Simulation summary

When Al3 Fe2 Mn1 (P4/mmm) (P = 12 GPa) is calculated with PET-OMat-S (machine-learned potential), the frequency of the lowest Γ-point optical mode (negative values denote imaginary frequencies) is 183.8 cm-1.

We ran PBEsol on Hf2 N4 Ti1 Zr1 (Pmmm) and found that its average volume per atom is 11 Å³ per atom.

When Br3 Cl1 Cu2 (Pm) is calculated with HSE06+D3(BJ) (remark: doubtful), the average volume per atom is 24 Å³ per atom.

When Cu2HgGeS3Se (Cm) is calculated with PBEsol (remark: doubtful: the gap is so narrow that the bands may be crossed or inverted), the calculated E_g is 0.0 eV.

When zirconium disulfide (P6_3mc) (+3% axial strain along [11-20] at fixed cross-section) is calculated with r2SCAN+D3(BJ), the frequency of the lowest Γ-point optical mode (negative values denote imaginary frequencies) is 21.78 cm-1.

When Ag2 Al1 Ga1 O4 (P-6m2) (m/n superlattice, m = 2, n = 2) is calculated with PBEsol (remark: doubtful), the hole effective mass (harmonic mean over directions) is 1.173 m_e.

When Pt2 Sc1 Zn1 (I4/mmm) (uniaxially strained by -0.75% along [100]) is calculated with r2SCAN, the frequency of the lowest Γ-point optical mode (negative values denote imaginary frequencies) is 100.3 cm-1.

When Ag2 Ca1 S3 Se1 Si1 (P1) is calculated with r2SCAN, the hole effective mass (harmonic mean over directions) is 0.393 m_e, the highest phonon frequency at q = 0 for the cell used in the calculation is 511.2 cm-1 and the excess enthalpy over a mechanical mixture of I222 CaAg2SiSe4 and I222 CaAg2SiS4 is 1.850 meV per atom.

We ran PET-MAD-S 1.6 (machine-learned potential) on Mg4ZnSe5 (R3m) and found that its Voigt–Reuss–Hill shear modulus is 19.03 GPa, its E_VRH is 50.54 GPa, its elastic stiffness coefficient c11 is 79.56 GPa, its elastic stiffness coefficient c12 is 35.19 GPa, its elastic stiffness coefficient c13 is 30.42 GPa and its elastic stiffness coefficient c33 is 88.45 GPa.

When Nb2Ir3Pt3 (Fmmm) is calculated with MACE-MPA-0 (machine-learned potential), the average volume per atom is 15 Å³ per atom.

When YTi2N3 (I4/mmm) (at 6 GPa) is calculated with r2SCAN, the frequency of the lowest Γ-point optical mode (negative values denote imaginary frequencies) is 196.5 cm-1.

When Ta5Pd2 (I4/mmm) (+2.4% biaxial strain in the (001) plane) is calculated with LAK, the mean density of states in a window of roughly ±0.2 eV centred on E_F is 0.861 states/eV per atom.